Relaxed structures from a DFT study of Sn on C's site next to a vacancy of C in C (Fd-3m)

They can include metastable forms and reference structures, such as a clean host or a free molecule. Learned potentials proposed many of the starting structures, and made any amorphous part.

A periodic cell (C254Sn, net moment 2 μB), relaxed in DD-r2SCAN (17.3% exact exchange):
255
Lattice="-7.0916 7.0916 7.0916 7.0916 -7.0916 7.0916 7.0916 7.0916 -7.0916" pbc="T T T"
C 7.094 5.318 -5.319
C 5.319 7.092 -5.32
C 4.434 6.206 -4.433
C 7.088 3.545 -3.545
C 5.319 5.317 -3.549
C 3.551 7.097 -3.547
C 2.66 2.66 -2.66
C 4.432 4.427 -2.665
C 7.968 4.433 -2.654
C 2.668 6.212 -2.662
C 6.204 6.204 -2.663
C 4.434 7.979 -2.662
C 2.659 9.753 -2.658
C 9.706 2.669 -2.609
C 7.083 1.772 -1.768
C 5.316 3.54 -1.777
C 1.78 3.551 -1.771
C 3.548 5.312 -1.783
C 7.087 5.317 -1.775
C 5.319 7.088 -1.78
C 3.546 8.864 -1.775
C 1.773 10.638 -1.769
C 10.587 1.763 -1.728
C 8.831 3.549 -1.742
C 2.655 0.886 -0.887
C 6.2 0.886 -0.885
C 9.719 0.884 -0.854
C 0.892 2.664 -0.879
C 4.43 2.656 -0.887
C 7.958 2.659 -0.868
C 2.662 4.43 -0.887
C 6.201 4.422 -0.893
C 0.888 6.211 -0.884
C 4.432 6.187 -0.905
C 2.657 7.973 -0.895
C 7.088 0.004 0.002
C 10.631 -0.001 0.009
C 1.773 1.773 0.002
C 5.314 1.771 0.002
C 8.845 1.773 0.02
C 3.545 3.542 0
C 7.08 3.542 0.007
C 0 3.551 0.009
C 1.77 5.313 -0.002
C 5.317 5.3 -0.018
C 3.542 7.061 -0.032
C 1.765 8.86 -0.007
C 0.002 10.638 0.002
C 4.421 7.929 0.843
C 6.209 -0.878 0.886
C 9.752 -0.885 0.891
C 0.884 0.886 0.884
C 4.43 0.885 0.887
C 7.97 0.89 0.897
C 11.522 0.887 0.889
C -0.889 2.66 0.889
C 2.659 2.657 0.887
C 6.198 2.658 0.892
C 9.746 2.661 0.894
C 0.884 4.43 0.891
C 4.43 4.425 0.883
C 7.976 4.428 0.89
C -0.891 6.212 0.897
C 2.652 6.192 0.88
C 6.207 6.173 0.856
C 0.877 7.973 0.886
C 2.665 9.729 0.893
C -0.886 9.753 0.887
C 0.893 11.519 0.892
C 5.327 7.047 1.724
C 3.462 8.726 1.69
C 3.557 -1.785 1.786
C 10.641 -1.772 1.773
C 7.121 -1.741 1.77
C 1.773 -0.003 1.773
C 5.318 0.002 1.774
C 8.87 0.01 1.777
C -0.001 1.771 1.772
C 3.545 1.771 1.773
C 7.086 1.774 1.78
C 10.637 1.776 1.776
C -1.777 3.545 1.776
C 1.771 3.542 1.773
C 5.315 3.543 1.774
C 8.863 3.546 1.778
C -0.011 5.312 1.777
C 3.54 5.31 1.769
C 7.092 5.31 1.768
C -1.775 7.096 1.78
C 1.74 7.061 1.77
C -0.003 8.864 1.774
C -1.772 10.637 1.773
C 1.783 10.625 1.786
C 2.614 7.929 2.65
C 2.665 -2.666 2.681
C 9.757 -2.655 2.659
C 6.254 -2.615 2.65
C 0.884 -0.885 2.66
C 4.435 -0.885 2.663
C 7.995 -0.867 2.66
C -0.887 0.886 2.658
C 2.659 0.885 2.658
C 6.203 0.889 2.663
C 9.755 0.893 2.661
C -2.661 2.66 2.661
C 0.884 2.656 2.658
C 4.431 2.658 2.659
C 7.976 2.661 2.663
C -0.894 4.427 2.661
C 2.654 4.425 2.659
C 6.203 4.43 2.659
C -2.662 6.206 2.663
C 0.866 6.187 2.66
C 4.426 6.192 2.655
C -0.89 7.979 2.663
C 0.884 9.747 2.663
C -2.659 9.751 2.659
C -0.886 11.524 2.658
C 8.883 -1.755 3.546
C -0.002 0 3.543
C 3.546 0.002 3.547
C 7.095 0.007 3.548
C -1.774 1.772 3.545
C 1.773 1.771 3.543
C 5.318 1.774 3.547
C 8.865 1.776 3.548
C -3.547 3.546 3.548
C -0.006 3.54 3.545
C 3.546 3.543 3.543
C 7.09 3.547 3.548
C -1.777 5.317 3.548
C 1.754 5.3 3.546
C 5.314 5.317 3.543
C -3.548 7.092 3.548
C -0.009 7.088 3.548
C -1.775 8.864 3.547
C -3.544 10.636 3.543
C 7.135 -3.496 3.556
C 1.765 -1.766 3.551
C 5.322 -1.76 3.551
C 3.495 7.047 3.556
C 1.759 8.86 3.551
C 3.462 -3.463 3.685
C 8.009 -2.629 4.436
C 2.657 -0.878 4.438
C 6.208 -0.878 4.437
C 0.886 0.886 4.429
C 4.434 0.889 4.432
C 7.978 0.891 4.433
C -0.889 2.657 4.43
C 2.663 2.658 4.427
C 6.204 2.661 4.433
C -2.662 4.432 4.434
C 0.878 4.422 4.429
C 4.43 4.43 4.432
C 7.976 4.436 4.433
C -0.892 6.204 4.433
C 2.628 6.173 4.436
C 6.192 6.217 4.42
C -2.662 7.978 4.433
C 0.876 7.974 4.437
C -0.89 9.748 4.432
C 6.287 -4.294 4.516
C 4.421 -2.615 4.482
C 4.293 7.895 4.516
C 7.084 -5.297 5.313
C 7.097 -1.759 5.326
C 3.542 -1.741 5.35
C 1.773 0.004 5.317
C 5.319 0.007 5.323
C 8.865 0.003 5.315
C 0.003 1.772 5.312
C 3.551 1.774 5.314
C 7.09 1.776 5.319
C -1.773 3.545 5.317
C 1.779 3.542 5.309
C 5.319 3.547 5.319
C -3.548 5.318 5.323
C -0.004 5.317 5.315
C 3.54 5.31 5.32
C 7.086 5.327 5.315
C -1.777 7.092 5.319
C 1.758 7.085 5.326
C 5.296 7.098 5.313
C -3.548 8.863 5.319
C 5.327 -3.496 5.363
C 6.192 -6.193 6.194
C 4.426 -4.428 6.219
C 2.652 -2.653 6.219
C 6.207 -2.629 6.238
C 0.888 -0.889 6.2
C 4.432 -0.867 6.224
C -0.883 0.882 6.197
C 2.668 0.89 6.199
C 6.204 0.891 6.207
C -2.657 2.656 6.204
C 0.904 2.659 6.186
C 4.434 2.661 6.204
C 7.975 2.659 6.204
C -4.429 4.428 6.214
C -0.883 4.433 6.197
C 2.661 4.428 6.204
C 6.205 4.436 6.205
C -2.66 6.207 6.204
C 0.879 6.203 6.208
C 4.426 6.198 6.213
C 5.314 -5.315 7.094
C 3.54 -3.541 7.101
C 1.77 -1.771 7.098
C 5.317 -1.755 7.111
C 0.006 -0.007 7.079
C 3.548 0.01 7.099
C 7.087 0.003 7.093
C -1.769 1.768 7.079
C 1.791 1.773 7.074
C 5.319 1.776 7.093
C -3.534 3.533 7.104
C 0.029 3.549 7.06
C 3.549 3.546 7.091
C -5.317 5.316 7.095
C -1.769 5.326 7.085
C 1.778 5.321 7.09
C 5.317 5.317 7.094
C -3.548 7.088 7.093
C 0.918 0.883 7.948
C -0.838 2.669 7.934
C 4.43 -2.655 7.986
C 2.662 -0.885 7.981
C 4.432 0.893 7.983
C 2.666 2.661 7.974
C -2.639 4.426 7.985
C 0.899 4.439 7.972
C 4.434 4.432 7.979
C -4.429 6.197 7.983
C 6.205 6.206 7.975
C 0.043 1.763 8.815
C -1.636 3.629 8.782
C 3.545 -1.772 8.869
C 1.78 -0.001 8.86
C 3.548 1.776 8.866
C 1.781 3.55 8.861
C -0.805 0.803 9.613
C 0.892 -0.894 9.747
C 0.898 2.664 9.747
C 2.659 -2.66 9.754
C 2.66 0.887 9.751
Sn -2.217 2.216 10.195
C 1.773 -1.775 10.638
C -0.008 0.006 10.616
C 1.773 1.776 10.634
C 2.655 -0.885 11.525
C 0.874 0.899 11.512
C 1.764 0.005 12.406
C 0.882 -0.884 13.294
C -0.006 0.005 14.176

A periodic cell (C254Sn, charge -1, net moment 1 μB), relaxed in DD-r2SCAN (17.3% exact exchange):
255
Lattice="-7.0916 7.0916 7.0916 7.0916 -7.0916 7.0916 7.0916 7.0916 -7.0916" pbc="T T T"
C 6.209 6.204 -6.196
C 7.088 5.32 -5.315
C 5.318 7.093 -5.316
C 6.2 4.433 -4.432
C 10.589 3.588 -3.553
C 7.085 3.549 -3.547
C 5.314 5.319 -3.547
C 2.658 2.658 -2.659
C 4.429 4.43 -2.663
C 7.958 4.451 -2.658
C 6.198 6.21 -2.66
C 4.431 7.978 -2.66
C 2.663 9.745 -2.66
C 9.709 2.709 -2.64
C 7.091 1.773 -1.774
C 1.779 3.547 -1.768
C 5.317 3.539 -1.78
C 8.832 3.577 -1.771
C 3.545 5.317 -1.777
C 7.08 5.326 -1.777
C 5.315 7.092 -1.776
C 3.546 8.862 -1.775
C 1.778 10.627 -1.776
C 10.566 1.912 -1.685
C 2.664 0.885 -0.883
C 9.76 0.915 -0.892
C 0.917 2.66 -0.855
C 4.432 2.652 -0.893
C 7.97 2.664 -0.885
C 2.661 4.43 -0.89
C 6.2 4.423 -0.898
C 4.43 6.2 -0.894
C 2.655 7.976 -0.894
C 6.203 7.977 -0.888
C 4.431 9.75 -0.888
C 0.028 -0.001 0.032
C 3.548 0 0.001
C 10.648 0.014 -0.012
C 1.791 1.774 0.019
C 5.319 1.769 -0.002
C 8.857 1.775 0.008
C 3.548 3.533 -0.009
C 7.087 3.542 -0.002
C 0.005 3.554 0.015
C 1.77 5.317 -0.006
C 5.318 5.297 -0.022
C 3.541 7.087 -0.009
C 7.092 7.085 -0.009
C 1.754 8.864 -0.019
C 5.314 8.86 -0.001
C 3.54 10.638 -0.008
C 2.661 -0.883 0.888
C 0.903 0.887 0.906
C 4.434 0.885 0.888
C 7.975 0.888 0.889
C 11.527 0.891 0.888
C -0.884 2.664 0.896
C 2.669 2.655 0.894
C 6.204 2.655 0.886
C 9.749 2.666 0.896
C 0.887 4.434 0.893
C 4.43 4.41 0.865
C 7.979 4.426 0.885
C -0.891 6.218 0.896
C 2.652 6.197 0.872
C 6.204 6.17 0.851
C 0.866 7.977 0.868
C 4.43 7.97 0.874
C 2.629 9.752 0.855
C 0.88 11.526 0.885
C 3.545 5.283 1.738
C 5.336 7.036 1.724
C 1.74 7.091 1.742
C 3.497 8.872 1.731
C 3.54 -1.765 1.773
C 1.778 0.004 1.783
C 5.319 -0.001 1.774
C 8.864 -0.001 1.77
C 0.002 1.775 1.781
C 3.551 1.772 1.778
C 7.09 1.77 1.774
C 10.637 1.774 1.776
C 1.773 3.542 1.776
C 5.319 3.537 1.768
C 8.865 3.543 1.777
C -1.773 3.551 1.782
C -0.004 5.321 1.777
C 7.097 5.304 1.765
C -1.775 7.099 1.78
C -0.007 8.866 1.77
C 1.76 10.643 1.768
C 4.413 6.156 2.604
C 6.274 7.839 2.573
C 2.618 7.959 2.61
C 4.291 9.836 2.574
C 6.192 -2.672 2.674
C 2.629 -2.628 2.659
C 0.879 -0.876 2.664
C 4.431 -0.884 2.661
C 7.976 -0.89 2.659
C 11.521 -0.886 2.658
C -0.889 0.889 2.663
C 2.663 0.887 2.666
C 6.204 0.885 2.66
C 9.75 0.885 2.659
C -2.658 2.659 2.663
C 0.886 2.659 2.664
C 4.434 2.656 2.661
C 7.978 2.655 2.66
C -0.888 4.434 2.664
C 2.657 4.423 2.653
C 6.207 4.423 2.655
C -2.66 6.212 2.668
C 0.878 6.204 2.655
C -0.889 7.981 2.662
C 0.88 9.754 2.657
C 3.474 7.005 3.407
C 1.754 -1.754 3.547
C 8.865 -1.77 3.548
C -0.006 0.006 3.547
C 3.546 0.003 3.549
C 7.09 -0.001 3.545
C 10.636 0 3.545
C -1.774 1.773 3.548
C 1.773 1.774 3.549
C 5.318 1.771 3.546
C 8.864 1.77 3.545
C -3.54 3.541 3.548
C -0.002 3.545 3.55
C 3.546 3.544 3.545
C 7.094 3.538 3.545
C 1.766 5.311 3.544
C 5.319 5.306 3.539
C 7.131 7.042 3.527
C -3.545 7.094 3.55
C -0.001 7.093 3.546
C -1.775 8.865 3.546
C 1.766 8.867 3.543
C 7.081 -3.552 3.575
C 5.314 -1.772 3.551
C -1.772 5.321 3.55
Sn 4.874 8.421 3.989
C 7.983 -2.652 4.435
C 4.43 -2.646 4.44
C 2.655 -0.879 4.434
C 6.203 -0.884 4.434
C 9.751 -0.886 4.429
C 0.884 0.89 4.434
C 4.431 0.888 4.433
C 7.976 0.885 4.429
C -0.888 2.659 4.434
C 2.659 2.661 4.434
C 6.203 2.657 4.43
C -2.657 4.432 4.435
C 0.883 4.43 4.431
C 4.435 4.431 4.428
C 7.995 4.413 4.432
C -4.427 6.202 4.434
C -0.885 6.206 4.434
C 2.668 6.211 4.404
C 6.251 6.163 4.44
C -2.66 7.978 4.433
C 0.888 7.981 4.429
C -0.889 9.749 4.429
C 6.274 -4.346 4.572
C 3.541 -1.764 5.324
C 7.092 -1.764 5.325
C 1.771 0.004 5.319
C 5.315 0.003 5.318
C 8.863 0 5.315
C -0.002 1.774 5.32
C 3.545 1.774 5.319
C 7.085 1.772 5.313
C -1.772 3.546 5.321
C 1.773 3.549 5.32
C 5.318 3.544 5.318
C -3.543 5.318 5.319
C 0.003 5.32 5.32
C 3.557 5.331 5.305
C 7.119 5.287 5.32
C -5.314 7.089 5.322
C -1.772 7.092 5.319
C 1.79 7.105 5.305
C -3.545 8.861 5.317
C 7.131 -5.299 5.369
C 5.336 -3.496 5.375
C 5.458 7.006 5.405
C 6.252 -6.213 6.248
C 2.652 -2.644 6.214
C 6.204 -2.623 6.241
C 0.884 -0.884 6.202
C 4.43 -0.878 6.211
C 7.975 -0.883 6.203
C 2.659 0.89 6.205
C 6.197 0.888 6.201
C 0.885 2.66 6.209
C 4.429 2.661 6.205
C 7.97 2.656 6.196
C -4.431 4.431 6.202
C -0.886 4.432 6.209
C 2.664 4.441 6.2
C 6.209 4.424 6.206
C -6.194 6.2 6.211
C -2.658 6.206 6.205
C 0.896 6.211 6.2
C 4.453 6.213 6.198
C -0.885 7.976 6.205
C 4.413 -4.377 6.255
C 5.319 -5.311 7.105
C 3.545 -3.511 7.128
C 1.77 -1.767 7.094
C 5.318 -1.75 7.114
C 3.545 0.005 7.093
C 7.08 0.005 7.085
C 1.774 1.771 7.09
C 5.314 1.775 7.091
C -0.006 3.541 7.101
C 3.543 3.549 7.091
C 7.088 3.542 7.091
C -5.315 5.317 7.094
C -1.774 5.321 7.09
C 1.775 5.322 7.089
C 5.321 5.312 7.099
C 0.003 7.091 7.091
C 4.43 -2.637 8.001
C 2.661 -0.883 7.981
C 0.891 0.884 7.971
C 4.429 0.89 7.981
C -0.899 2.645 7.991
C 2.654 2.66 7.98
C 6.2 2.659 7.978
C -2.664 4.439 7.971
C 0.882 4.429 7.982
C 4.431 4.43 7.98
C -0.886 6.202 7.979
C 2.664 6.21 7.97
C 3.548 -1.764 8.877
C 1.779 -0.005 8.864
C -0.011 1.745 8.871
C 3.542 1.775 8.866
C -1.796 3.538 8.872
C 1.761 3.54 8.871
C 5.315 3.545 8.866
C -0.006 5.31 8.87
C 3.543 5.319 8.862
C 2.669 -2.666 9.756
C 0.917 -0.918 9.75
C 2.658 0.886 9.753
C 0.867 2.646 9.765
C 4.429 2.659 9.752
C 2.654 4.431 9.751
C 1.791 -1.792 10.637
C 1.769 1.769 10.641
C 3.542 3.545 10.636
C 0.891 0.884 11.527

A periodic cell (C254Sn, charge -2), relaxed in DD-r2SCAN (17.3% exact exchange):
255
Lattice="-7.0916 7.0916 7.0916 7.0916 -7.0916 7.0916 7.0916 7.0916 -7.0916" pbc="T T T"
C 5.319 7.092 -5.32
C 4.435 6.207 -4.434
C 7.09 3.544 -3.545
C 5.32 5.317 -3.549
C 3.552 7.098 -3.546
C 2.659 2.66 -2.66
C 4.432 4.426 -2.666
C 7.969 4.433 -2.653
C 2.67 6.213 -2.663
C 6.204 6.205 -2.663
C 4.434 7.98 -2.661
C 2.659 9.752 -2.657
C 9.706 2.679 -2.606
C 7.083 1.772 -1.768
C 5.317 3.538 -1.779
C 1.78 3.552 -1.771
C 3.549 5.311 -1.784
C 7.087 5.316 -1.776
C 5.319 7.088 -1.78
C 3.546 8.864 -1.773
C 1.773 10.638 -1.768
C 10.584 1.753 -1.728
C 8.829 3.544 -1.739
C 6.2 0.887 -0.885
C 9.717 0.888 -0.852
C 0.892 2.66 -0.879
C 4.429 2.656 -0.887
C 7.955 2.66 -0.865
C 2.662 4.429 -0.888
C 6.2 4.42 -0.894
C 0.887 6.211 -0.884
C 4.43 6.184 -0.908
C 2.657 7.972 -0.894
C 7.087 0.003 0.003
C 10.631 -0.001 0.008
C 1.774 1.775 0.003
C 5.314 1.771 0.002
C 8.842 1.772 0.022
C 3.545 3.542 0
C 7.079 3.541 0.009
C 0 3.552 0.008
C 1.77 5.313 -0.001
C 5.319 5.297 -0.021
C 3.546 7.059 -0.033
C 1.765 8.864 -0.007
C 0.003 10.638 0.001
C 4.411 7.926 0.843
C 6.21 -0.878 0.886
C 9.753 -0.884 0.89
C 0.884 0.885 0.883
C 4.43 0.884 0.888
C 7.969 0.891 0.899
C 11.522 0.888 0.888
C -0.889 2.66 0.888
C 2.66 2.656 0.888
C 6.197 2.659 0.893
C 9.746 2.661 0.894
C 0.883 4.429 0.89
C 4.43 4.425 0.883
C 7.975 4.429 0.89
C -0.892 6.213 0.899
C 2.652 6.191 0.88
C 6.203 6.171 0.854
C 0.877 7.972 0.886
C 2.667 9.72 0.896
C -0.885 9.752 0.888
C 0.896 11.517 0.893
C 5.338 7.048 1.721
C 3.465 8.722 1.693
C 10.64 -1.772 1.774
C 7.124 -1.739 1.775
C 1.773 -0.004 1.772
C 5.318 0.001 1.775
C 8.872 0.012 1.778
C -0.002 1.771 1.771
C 3.545 1.771 1.774
C 7.084 1.774 1.781
C 10.638 1.776 1.776
C 1.771 3.542 1.774
C 5.314 3.544 1.775
C 8.863 3.546 1.777
C -0.013 5.311 1.778
C 3.542 5.312 1.77
C 7.091 5.311 1.768
C -1.775 7.098 1.781
C 1.738 7.059 1.775
C -0.002 8.864 1.775
C -1.772 10.637 1.774
C 1.789 10.623 1.788
C 0.003 12.409 1.772
C 6.257 -2.615 2.64
C 2.614 7.926 2.64
C 2.668 -2.669 2.691
C 9.757 -2.655 2.658
C 0.883 -0.884 2.662
C 4.435 -0.888 2.664
C 7.998 -0.865 2.659
C -0.888 0.887 2.658
C 2.659 0.884 2.658
C 6.202 0.889 2.663
C 9.756 0.894 2.661
C -2.661 2.66 2.661
C 0.884 2.656 2.658
C 4.431 2.658 2.66
C 7.976 2.661 2.664
C -0.895 4.426 2.661
C 2.654 4.425 2.658
C 6.203 4.432 2.659
C -2.662 6.207 2.664
C 0.864 6.184 2.659
C 4.428 6.197 2.657
C -0.89 7.98 2.663
C 0.887 9.747 2.664
C -2.659 9.751 2.66
C -0.885 11.523 2.658
C 1.765 -1.766 3.547
C 5.321 -1.764 3.55
C 8.885 -1.752 3.547
C -0.002 0.001 3.543
C 3.546 0.001 3.547
C 7.095 0.007 3.548
C -1.774 1.773 3.545
C 1.773 1.771 3.543
C 5.318 1.774 3.547
C 8.865 1.777 3.548
C -3.546 3.545 3.548
C -0.007 3.538 3.545
C 3.546 3.544 3.543
C 7.09 3.548 3.548
C -1.778 5.317 3.548
C 1.751 5.297 3.547
C 5.313 5.321 3.542
C -3.549 7.092 3.548
C -0.008 7.088 3.548
C -1.775 8.864 3.547
C 1.763 8.861 3.55
C 7.134 -3.493 3.566
C 3.492 7.048 3.566
C 3.465 -3.466 3.688
C 8.011 -2.626 4.431
C 2.657 -0.878 4.438
C 6.207 -0.88 4.436
C 0.886 0.887 4.429
C 4.434 0.889 4.431
C 7.977 0.89 4.433
C -0.889 2.656 4.43
C 2.664 2.659 4.425
C 6.204 2.661 4.432
C -2.662 4.432 4.435
C 0.877 4.42 4.428
C 4.431 4.432 4.431
C 7.976 4.436 4.434
C -0.892 6.205 4.433
C 2.625 6.171 4.431
C 6.19 6.222 4.419
C -2.662 7.979 4.432
C 0.879 7.975 4.436
C -0.89 9.748 4.431
C 6.284 -4.29 4.513
C 4.411 -2.615 4.485
C 4.289 7.898 4.513
C 7.081 -5.288 5.31
C 7.097 -1.758 5.326
C 1.774 0.003 5.316
C 5.319 0.007 5.323
C 8.866 0.004 5.316
C 0.003 1.772 5.312
C 3.552 1.774 5.313
C 7.089 1.777 5.318
C -1.774 3.544 5.319
C 1.78 3.541 5.307
C 5.319 3.548 5.318
C -3.548 5.318 5.323
C -0.005 5.316 5.316
C 3.539 5.311 5.32
C 7.084 5.329 5.313
C -1.778 7.093 5.318
C 1.757 7.085 5.326
C 5.286 7.101 5.31
C -3.549 8.863 5.318
C 5.338 -3.493 5.363
C 3.546 -1.739 5.352
C 4.428 -4.429 6.214
C 2.652 -2.653 6.22
C 6.203 -2.626 6.24
C 0.887 -0.888 6.2
C 4.43 -0.865 6.227
C -0.885 0.883 6.199
C 2.67 0.891 6.197
C 6.204 0.89 6.206
C -2.656 2.655 6.207
C 0.906 2.66 6.184
C 4.435 2.661 6.204
C 7.974 2.657 6.203
C -4.427 4.426 6.216
C -0.882 4.433 6.198
C 2.662 4.429 6.203
C 6.205 4.436 6.205
C -2.658 6.208 6.203
C 0.879 6.204 6.207
C 4.43 6.198 6.213
C -4.437 7.977 6.205
C 5.313 -5.315 7.09
C 3.542 -3.543 7.099
C 1.77 -1.771 7.098
C 5.319 -1.752 7.114
C 0.006 -0.007 7.078
C 3.549 0.012 7.1
C 7.087 0.004 7.094
C -1.771 1.77 7.084
C 1.794 1.772 7.071
C 5.32 1.777 7.094
C -3.533 3.532 7.109
C 0.032 3.544 7.058
C 3.549 3.546 7.092
C -5.317 5.315 7.095
C -1.773 5.326 7.085
C 1.778 5.32 7.09
C 5.316 5.316 7.095
C -3.548 7.088 7.093
C 0.919 0.888 7.945
C -0.835 2.679 7.935
C 4.43 -2.655 7.986
C 2.662 -0.884 7.982
C 4.432 0.894 7.985
C 2.665 2.661 7.974
C -2.629 4.423 7.988
C 0.9 4.439 7.972
C 4.435 4.431 7.98
C -4.427 6.195 7.985
C 6.205 6.206 7.975
C 0.043 1.753 8.813
C -1.632 3.626 8.785
C 5.314 -3.547 8.867
C 3.545 -1.772 8.869
C 1.78 -0.001 8.859
C 3.547 1.776 8.867
C 1.779 3.549 8.862
C -3.533 5.302 8.879
C -0.807 0.806 9.609
C 0.894 2.663 9.748
C 2.66 -2.661 9.755
C 0.892 -0.893 9.75
C 2.659 0.888 9.751
Sn -2.217 2.216 10.195
C 1.774 -1.776 10.636
C -0.01 0.009 10.607
C 1.77 1.777 10.634
C 3.547 3.544 10.635
C 2.654 -0.886 11.525
C 0.868 0.901 11.51
C 1.761 0.006 12.404
C 0.882 -0.883 13.294
C -0.902 0.901 13.28
C -0.008 0.006 14.173
